At the SevenNet-0 (machine-learned potential) level, BaRuIn3 intermetallic [Pm-3m] shows a B0 of 68 GPa.
According to DFT-PBEsol, Nb3CN2 [Ima2] has a B0 of 291 GPa.
According to DFT-PBEsol, In4BSb5 [Imm2] has a B0 of 48 GPa.
At the DFT-PBEsol level, Cd4LaY [F-43m] shows a B0 of 63 GPa.
According to SevenNet-l3i5 (machine-learned potential), Ti5VAl2C4 (titanium vanadium aluminum carbide) [P3m1] has a B0 of 149 GPa.
At the DFT-PBEsol level, PbSi3Ge4 [R3m] shows a B0 of 64 GPa.
At the DFT-PBEsol level, HfTiMoCu intermetallic [P4mm] shows a B0 of 152 GPa.
According to MACE-MPA-0 (machine-learned potential), PbPtO4 [P2/m] has a B0 of 87 GPa.
According to DFT-PBEsol, Y2IrCuC (yttrium iridium copper carbide) [P4/mmm] has a B0 of 126 GPa.
According to PET-OMAD-S (machine-learned potential), PdSnSe2 (palladium tin selenide) [R-3m] has a B0 of 83 GPa.
According to GFN1-xTB (tight binding), Ag8Ga intermetallic [I4/mmm] has a B0 of 98 GPa.
At the DFT-PBEsol level, Sc2SnGeO7 [Cm] shows a B0 of 117 GPa.
At the SevenNet-0 (machine-learned potential) level, VH4O2BrCl [Cm] (remark: not the ground state; doubtful: it relaxed to a cell whose proportions differ from the given one's by over 8%) shows a B0 of 16 GPa.
At the PET-OMat-S (machine-learned potential) level, Ti4Ga3Si5 (titanium gallium silicide) [Cm] shows a B0 of 115 GPa.
According to vdW-DF-C09, Cd4S2SeTe [Amm2] has a B0 of 59 GPa.
According to PET-OMat-S (machine-learned potential), MgTaRh2 intermetallic [I4/mmm] has a B0 of 185 GPa.
According to DFT-PBEsol, Mg5GaSn intermetallic [P4/mmm] has a B0 of 45 GPa.
According to DFT-r2SCAN, Nb2TaMo intermetallic [Pmmm] has a B0 of 204 GPa.
According to DFT-r2SCAN, Ba4Pd3PtTe4 [C2] has a B0 of 58 GPa.
At the DFT-PBEsol level, TaNb5N6 (tantalum niobium nitride) [P-62m] shows a B0 of 345 GPa.
At the PET-OMat-S (machine-learned potential) level, Mn6AlGaN2 (manganese aluminum gallium nitride) [Fm-3m] shows a B0 of 173 GPa.
According to EAM (force field), Mg5Pd intermetallic [P4/mmm] (remark: doubtful: it relaxed to a cell whose proportions differ from the given one's by over 8%) has a B0 of 44 GPa.
At the DFT-r2SCAN level, CoAuIn intermetallic [Imma] shows a B0 of 123 GPa.
According to PET-OMAD-S+D3(BJ) (machine-learned potential), Cd2Al2Se3Te2 [P-3m1] has a B0 of 45 GPa.
According to DFT-PBEsol, NbIrCo4 [F-43m] has a B0 of 249 GPa.
According to DFT-PBEsol, TaMoRu4Rh2 intermetallic [P4/mmm] has a B0 of 309 GPa.
At the Stillinger-Weber (force field) level, HgZn3SeTeS2 [Pmm2] shows a B0 of 80 GPa.
According to PET-MAD-S 1.6 (machine-learned potential), ordered Sn0.25Ge0.75S2 [P-4] has a B0 of 23 GPa.
According to SevenNet-l3i5 (machine-learned potential), RbKCaPbO4 [P2/m] has a B0 of 64 GPa.
According to SevenNet-l3i5 (machine-learned potential), BaAgZnAs2 (barium silver zinc arsenide) [I-4m2] has a B0 of 54 GPa.
According to DFT (LDA), TaAu [Pmmn] has a B0 of 230 GPa.
According to PET-OMAD-S (machine-learned potential), Zn2AsN3 [Cmc2_1] has a B0 of 159 GPa.